{"formula": "CoFe3N4", "sg": "Fmm2", "xc": "MACE-MPA-0 (machine-learned potential)", "ΔE vs. Pc order [meV per atom]": 1.860}